Computed values

| Formula | System | Method | Remark | Isotropic hyperfine constant A_iso of ¹H [MHz] | Principal value of A(¹H) with the smallest magnitude [MHz] | Principal ¹H hyperfine coupling constant of intermediate magnitude [MHz] | Strongest principal hyperfine coupling to the hydrogen-1 nucleus [MHz] |
|---|---|---|---|---|---|---|---|
| a-InGaZnO4 (cooling rate 3 K/ps) | H atom (neighbours Zn at 2.21 Å (which has 4 O); nearest O at 2.52 and 2.57 Å; H at 0.767 Å) at an O vacancy holding two H (charge +1; as H2; the missing O was bonded to 1 In, 1 Ga and 1 Zn; nearest metals In at 2.1 Å, Zn at 2.4 Å, Zn at 2.9 Å, Ga at 3.0 Å and Ga at 3.2 Å) | r2SCAN | not checked against measurements; a learned potential made the glass; it may ionize in a larger cell; this form is never the stable one in HSE06 | 119 | 118 | 118 | 122 |